DFT results

| Formula | Symmetry | lab value | Functional | Calculated Eg [eV] |
|---|---|---|---|---|
| gallium antimonide-I | - | band gap = 0.67 eV (298 K) | DFT-HSE06 | 0.86 |
| Sr7YAl16Si16O64 | #147 | - | DFT-r2SCAN | 0.00 |
| BiTiO3Cl | #62 | - | DFT-HSE06 | 4.30 |
| RbCO2N6 | #2 | - | DFT-HSE06 | 4.34 |
| Mg8Sc15CrO32 | R-3m | - | PBE0 | 5.73 |
| BaMnB2O5 | #14 | - | DFT-HSE06 | 4.23 |
| Rb4BiGa(IO3)10 | #5 | - | r2SCANh | 4.38 |
| Pt3P2S8 | P-3m1 | - | DFT-HSE06 | 3.18 |
| Cu2SnSeS2 | Cmc21 | - | DFT-HSE06 | 0.61 |
| Mg16Sn16BiP31 | #5 | - | r2SCANh | 2.02 |
| LaNb3O9 | #12 | LaNb3O9 (perovskite): band gap = 3.22 eV | DFT-HSE06 | 3.33 |
| Bi11In20AsSe48 | #22 | - | HSEsol | 1.18 |
| Hf2Co21B6 | Fm-3m | - | DFT-r2SCAN | 0.00 |
| PdV2O6 | #15 | - | DFT-HSE06 | 2.01 |
| LaBN2 | #2 | - | an optimally tuned hybrid with spin-orbit coupling | 3.37 |
| Al7Si16AsO48 | P1 | - | r2SCAN+rVV10 | 3.62 |
| Cu2SiSeS2 | #44 | - | DFT-HSE06 | 1.27 |
| Tl2CdGeSe4 | I-42m | band gap = 1.71 eV (tetragonal) | r2SCAN+rVV10 | 0.92 |
| BiCuSe2 | #62 | - | DFT-HSE06 | 1.00 |
| Ba9Ca17ZnO27 | #156 | - | r2SCAN0 | 4.88 |
| SbAsTeSe2 | #160 | - | DFT-HSE06 | 0.25 |
| YScO2(O2) | #8 | - | DD-r2SCANH with spin-orbit coupling | 6.43 |
| Mn3ZnC | Pm-3m | - | DFT-r2SCAN | 0.00 |
| Ga32O47Te | #5 | - | B3LYP | 2.75 |